Computed values

PBE+D3 predicts that wurtzite CdTe has a modulus of rigidity (Hill average) of 12.59 GPa, an aggregate Young's modulus Y (VRH) of 34.16 GPa, a second-order elastic constant C11 of 57.50 GPa, a second-order elastic constant C12 of 33.78 GPa and a second-order elastic constant C13 of 27.08 GPa. In experiments on CdTe (F-43m), the shear modulus is 14.2 GPa and the Young's modulus is 37.3 GPa. PET-OMAD-S (machine-learned potential) gives Cu2ZnHfS4 (I-4) a modulus of rigidity (Hill average) of 19.54 GPa, an aggregate Young's modulus Y (VRH) of 54.35 GPa, a second-order elastic constant C11 of 99.22 GPa, a second-order elastic constant C12 of 72.60 GPa, a second-order elastic constant C13 of 74.98 GPa and a second-order elastic constant C33 of 101.2 GPa.